Compound	Space group	Method	Remark	Result
monoclinic Sc$_{3}$Zr$_{2}$Co$_{2}$	C2/m	DFT (r2SCAN)	-	shortest distance from Co to its first shell of neighbours 2.479 Å; longest distance from Co to its first shell of neighbours 2.790 Å
orthorhombic AgAu$_{2}$Sb	Pmmm	DFT (LDA)	-	density of states within about 0.2 eV of the Fermi level 0.359 states/eV per atom
hexagonal LuAgO$_{2}$	P6$_{3}$/mmc	DFT (r2SCAN)	-	volume 15.7 Å³/atom
monoclinic Rb$_{2}$Ge$_{3}$Te$_{5}$	C2/m	N12	doubtful: it includes the strain energy of another functional's geometry	formation energy -0.36 eV/atom